First-principles data

| Crystal | Symmetry | Functional | V/N [Å3/atom] |
|---|---|---|---|
| ZrW<sub>2</sub>N<sub>3</sub> | No. 71 | WC | 10.7 |